DFT results

According to r2SCAN meta-GGA, Pt migration by the vacancy mechanism in Re (space group P63/mmc) (on Re's site, paired with a vacancy of Re) has a Bader charge on Pt at the saddle point of -0.72 e, a magnetic moment of Pt at the transition state of 0 μ_B, a V_rel (saddle point) of -1.7 Å³ and a minimum Pt-Re distance at the transition state of 2.57 Å.
According to rev-vdW-DF2, the AbC/AcB structure of antiparallel (AP) bilayer CaI2 (stacking written from the bottom layer up, anion sites capitalized) (remark: not checked against measurements) has a VBM relative to the vacuum level above of -6.776 eV and a conduction band minimum relative to the top vacuum level of -3.089 eV.
At the rev-vdW-DF2 on r2SCAN+rVV10 geometries level, the reaction Zr-O + H2 → Zr-H + H-O of one molecule with one Zr-O bond in non-crystalline Zr2Al2O7 (bond with the minimum transition-state energy among those sampled) (remark: barely checked against measurements; a learned potential made the glass; probably about 0.2 eV too low, to judge by coupled cluster on molecules; the search is unsure in glasses with a metal) shows a reaction barrier measured from the molecule's most stable state beside the bond of 0.39 eV.
At the HSE06 hybrid DFT level, a nearest-neighbor Al_Zn–Va_Ga pair in GaInO4Zn (space group #10) (no cation disorder, net spin moment per supercell 1 μB in charge state +1 and 0 μB in charge state 0) (remark: one charge is never the lowest (negative U); the carrier changes its orbital on the way; such barriers missed their lab check, and real ones can be far lower) shows an electron capture barrier E_b (classical, CCD, initial charge state q = +1) of 0.00 eV, a Marcus barrier height for electron trapping at the defect with charge +1 of 0.00 eV and a hole capture barrier from Marcus theory (initial charge state 0) of 0.01 eV.
At the r2SCAN on HSE06 geometries level, a nearest-neighbor C_O–La_Hf pair in baddeleyite-type HfO2 (charge -2, spin 1/2, on the O site with 4 Hf at a mean 2.20 Å, about C1 symmetry, nucleus: Hf with 6 O at 2.05 to 2.34 Å and 1 C at 2.15 Å, 2.15 Å from the atom with the most spin) shows a Voronoi atomic spin population ρ of 0.016 electrons.
At the RPBE level, a Si dangling bond (backed by two Si and one Ge, a model of the Pb1 centre) near the interface of SiO2 on Si0.5Ge0.5(001) strained to Si (1.0 Å into the Si0.5Ge0.5 from interface 1, total charge 0, reaction: Si• + HF → Si-F + H) (remark: one path at one site in one model; a route with other bond changes is lower; the released atom ends up bonded, not free; not checked against measurements) shows a ΔE_TS vs. DB⁰ + HF(g) of 1.92 eV.
According to PBE0-D3(BJ)/SMD//B3LYP-D4, the aqueous oxidation of the Si-H bond of Si-H at a corner of a ten-atom cage cut from silicon and capped with H, as on a (111) face (a cluster model of silicon) by peracetic acid with HF (3 further explicit waters, etchant at 1 mol/L, its parts already together, one-step oxidation) (remark: this method missed its lab check) has a Gibbs free energy of the reactant complex relative to the separated reactants at 25 °C of 20.3 kJ mol⁻¹, a ΔG(separated reactants → TS) at 25 °C with Si–O/H–O forming, Si–H/O–O breaking and 2 H transferring of 114.3 kJ mol⁻¹ and a G(product complex) − G(separated reactants) at 25 °C of -382.2 kJ mol⁻¹.
According to r2SCAN+rVV10//rev-vdW-DF2, solid Ir(cod)(C5H5) (molecular crystal, space group P21/c, 4 formula units per primitive cell, hypothetical packing copied from the Co analogue) (remark: the same calculation in rev-vdW-DF2 missed its lab check on differences between like compounds; melting and decomposition are ignored) has a log10 VP (Pa, 25 °C) of -2.6, a log10 VP (Pa, 50 °C) of -1.2, a log10 VP (Pa, 100 °C) of 1.1, a log10 VP (Pa, 150 °C) of 2.8 and a T_sub(P_vap = 1 Torr) of 402 K.
At the harmonic transition-state theory on r2SCAN+rVV10//rev-vdW-DF2 level, HCHO* → CH2* + O* on Ru(0001) at a TMM precoverage of 2.9 nm⁻² (1.02 nm² cell, tmm: trimethylenemethane) (remark: the same calculation in rev-vdW-DF2 missed its lab check on clean surfaces' barriers; any barrier to entering the layer is left out) shows a common logarithm of the reaction probability per surface collision from the gas phase at 300 °C, layer blocking not included of -2.9.
According to DD-RSH-CAM, a Rh_Sc center in bixbyite O3Sc2 (8a site, CN = 6 (O), d_avg = 2.12 Å) (remark: less sure for a partly filled d or f shell; the carriers may be the host's own; a charge may not be stable; the host's gap may be too wide) has a transition level ε(+4/+2) measured from the VBM of 0.74 eV and a transition level ε(+4/+2) measured down from the CBM of 6.53 eV.
At the r2SCAN with semicore states level, a Ga atom (bonded to 4 O at 1.83 to 1.89 Å) (the higher in coupling of 2 such) in amorphous In-Ga-Zn-O (In:Ga:Zn = 3:2:1) (quenched sample no. 7, free of defects) (remark: such values missed their lab check; a learned potential made the glass) shows a ⁷¹Ga QCC (C_Q) of 18.0 MHz.
According to DD-r2SCAN, a nearest-neighbor Ge_Si–Se_Si pair in Si-I (total magnetic moment 1 μB for q = +1 and 0 μB for q = 0) (remark: such values missed their lab check) has a ΔE_rel at q = +1, initial geometry q = 0 of 0.02 eV, a S (q = +1, from the q = 0 geometry) of 0.55, an effective phonon energy ħΩ in charge state +1, along the +1/0 configuration coordinate of 35 meV, a ΔE_rel at q = 0, initial geometry q = +1 of 0.02 eV, a S (q = 0, from the q = +1 geometry) of 0.55 and an effective phonon energy ħΩ in charge state 0, along the +1/0 configuration coordinate of 34 meV.